Calculated properties

quartz (silicon(IV) oxide) in P3221, #154, C–B complex (C_Si–B_Si), charge 0, spin 1/2, about C1 symmetry, nucleus: O with 2 Si at 1.60 to 1.62 Å, 2.55 Å from the atom with the most spin by r2SCAN on HSE06 geometries (remark: in a test radical the isotropic part was over 25% off the all-electron value) => isotropic ¹⁷O hyperfine coupling a -20.2 MHz, axial ¹⁷O hyperfine coupling b (A∥ = a + 2b) -6.26 MHz
θ-aluminum(III) oxide, O vacancy, charge +1, spin 1/2, on the O site with 3 Al at a mean 1.83 Å, about Cs symmetry, nucleus: O with 3 Al at 1.76 to 1.84 Å, 3.42 Å from the atom with the most spin, mean of 2 alike by HSE (remark: this charge is never the stable one) => isotropic ¹⁷O hyperfine coupling a -15.8 MHz, axial ¹⁷O hyperfine coupling b (A∥ = a + 2b) -2.76 MHz, quadrupole coupling eQVzz/h of ¹⁷O 4.26 MHz, field-gradient asymmetry η 0.34, net spin on the atom (in its Voronoi cell) 0.025 electrons, net s spin on the atom (in its PAW sphere) 0.002 electrons